Calculated properties

| compound | space group | case | functional | remark | result |
|---|---|---|---|---|---|
| wurtzite GaN | P63mc | Cu on Ga's site, net spin 2 μB at charge 0 and 1 μB at charge -1 | DD-r2SCAN + one-dimensional multiphonon theory with HSE06 coupling | from an extrapolated curve; other routes probably dominate; such values missed their lab check badly, and real capture can be far faster | σ_p (direct multiphonon, 300 K, q = -1) 8.7e-17 cm² |
| hafnon (hafnium silicate) | - | V_{Si} defect, overall spin moment 1 μB when the defect charge is -3, 0 μB when it is -4, metastable arrangement when it is -4 | DD-r2SCAN + one-dimensional multiphonon theory with HSE06 coupling | one charge is never the lowest (negative U); from an extrapolated curve; other routes probably dominate; depends on where the coupling is taken; such values missed their lab check badly, and real capture can be far faster | σ_p (direct multiphonon, 300 K, q = -4) 2.2e-24 cm² |